First-principles data

r2SCAN gives tellurium at the coincidence-lattice interface between the (111) face of Cu and the (0001) face of Ru (Cu-site substitution 3.2 Å from the interfacial plane, one impurity atom per 0.72 nm², supercell of 13:12 surface unit cells, 16.1° in-plane rotation, -2.7% and -2.7% strain applied to Ru) (remark: not checked against measurements; an idealized interface, with no sites tried inside the Ru) an energy change on moving the solute from a substitutional site in bulk Cu to the segregation site of -0.05 eV.
r2SCAN+rVV10 predicts that single-layer α-In₂Se₃-structured GaInSe₃ with atomic planes Se/Ga/Se/In/Se from the bottom up (ref. polar phase with the 4-coordinated metal on the bottom, AbCaB stacking with both metals 6-coordinated and the central anion centred, fully relaxed lattice) (remark: not checked against measurements) has an energy relative to the polar form of 469.06 meV per 5-atom cell.